Calculated properties

Formula; Symmetry; Case; Method; Remark; Lowest optical phonon at the zone centre (negative if imaginary) [cm⁻¹]
TiS2; P-3m1; (0001) in-plane biaxial strain of +1.5%; GFN1-xTB (tight binding); doubtful: it relaxed to a cell whose proportions differ from the given one's by over 8%; 219.3
Mg2Cu3O5; Imm2; -; MACE-MPA-0 (machine-learned potential); -; 77.51
W2Zr2S3Se5; P3m1; -; GFN1-xTB (tight binding); doubtful: it relaxed to a cell whose proportions differ from the given one's by over 8%; 13.99
Li2RbBiI6; Fm-3m; -; SevenNet-0 (machine-learned potential); -; 13.81